With DFT-HSE06, we obtain for Heusler SnRu<sub>2</sub>Mn (remark: not the ground state) an atomic volume of 15.0 A^3/atom.
With DFT (LDA), we obtain for Cd<sub>2</sub>HgSSe<sub>2</sub> [P3m1] (lattice fixed to that of HgZn<sub>2</sub>SSe<sub>2</sub>) (remark: doubtful: the gap is so narrow that the bands may be crossed or inverted) a calculated minimum vertical band gap of 0.036 eV.
With DD-RSH-CAM, we obtain for Ti<sub>2</sub>HfGeO<sub>8</sub> [Cmmm] a calculated minimum vertical band gap of 4.405 eV.
Calculations on NiAs-type aluminium phosphide [P6<sub>3</sub>/mmc] with PET-OMat-S (machine-learned potential) yield an atomic volume of 16.2 A^3/atom.
Calculations on PbMg<sub>3</sub>Se<sub>4</sub> [I-42m] with DFT (LDA) yield a calculated bandgap energy of 1.46 eV.
With WC, we obtain for Zn2Si [P-3m1] (on the lattice of Zn2Ga) a calculated bandgap energy of 0.00 eV.
Calculations on Ga2AlNSb2 [Imm2] with DFT-HSE06 yield a formation energy of -0.17 eV atom⁻¹.
Calculations on Zn<sub>2</sub>SrF<sub>6</sub> [P-31m] with DFT-HSE06 yield a formation energy of -3.03 eV atom⁻¹.
Calculations on NbMoN [Pmn21] with HISS yield a calculated bandgap energy of 0.00 eV.
With rSCAN, we obtain for AlNi<sub>6</sub>Zr [P4/mmm] a near-Fermi-level density of states (DOS, window half-width ≈ 0.2 eV) of 0.688 states/eV per atom.
In the lab, GeO2 (quartz type, P3121) shows a formation enthalpy of -131.7 kcal/mol. With MS-PBEl, we obtain for GeO2 [I41/amd] a formation energy of -1.53 eV atom⁻¹.
With DFT-PBEsol, we obtain for W<sub>5</sub>Ti<sub>3</sub> [Im-3m] a bulk elastic modulus of 234 GPa.
With DFT-PBEsol, we obtain for ZrPt5 [Cmmm] a minimum optical phonon frequency ω<sub>min</sub> at the Γ point (imaginary modes negative) of 95.10 cm⁻¹.
Calculations on KMgTlF4 [I4mm] with DFT-r2SCAN yield a formation energy of -3.06 eV atom⁻¹.
With DFT-PBEsol, we obtain for AlCo<sub>3</sub>Nb<sub>2</sub> [Cmmm] a minimum optical phonon frequency ω<sub>min</sub> at the Γ point (imaginary modes negative) of 40.65 cm⁻¹.
Calculations on Ta<sub>2</sub>TiC<sub>2</sub> [Immm] with DFT-PBEsol yield a bulk elastic modulus of 233 GPa.
With DFT-r2SCAN, we obtain for Zn<sub>2</sub>Sr<sub>3</sub>K [P4mm] a near-Fermi-level density of states (DOS, window half-width ≈ 0.2 eV) of 0.860 states/eV per atom, an isotropically averaged Drude plasma energy of 3.242 eV, an in-plane Drude plasma frequency of 3.404 eV, a Drude plasma frequency for light polarized along c of 2.889 eV, a ρ × λ (directional average) of 20.54 10⁻¹⁶ Ω m² and a product of resistivity and electron mean free path in the ab plane of 18.60 10⁻¹⁶ Ω m².
With DFT (LDA), we obtain for PbCaAg<sub>2</sub>Cl<sub>6</sub> [R3] a formation energy of -1.36 eV atom⁻¹.
With DFT-r2SCAN, we obtain for zinc(II) selenide (ZnSe) [P4<sub>2</sub>/mnm] a largest normal-mode wavenumber at the simulation cell's Brillouin-zone center of 228.5 cm⁻¹.
Calculations on SnPbAgNaCl<sub>6</sub> [R3] with DFT-PBEsol yield a ⟨ε<sub>∞</sub>⟩ of 4.191 and a polarization-averaged long-wavelength refractive index of 2.047.
Calculations on RuPSe [P2<sub>1</sub>/c] (under 12 GPa pressure) with DFT-HSE06 yield a calculated minimum vertical band gap of 1.682 eV.
Calculations on GaLaSe<sub>2</sub> [P2<sub>1</sub>] with DFT-HSE06 yield a minimum optical phonon frequency ω<sub>min</sub> at the Γ point (imaginary modes negative) of 49.14 cm⁻¹.
Calculations on TlAgI<sub>2</sub> [I4/mcm] (under 3 GPa pressure) with DFT-PBEsol yield a minimum optical phonon frequency ω<sub>min</sub> at the Γ point (imaginary modes negative) of 24.55 cm⁻¹.
Calculations on MgCd2Ir9 [Imm2] with MACE-MPA-0 (machine-learned potential) yield a formation energy of 0.06 eV atom⁻¹.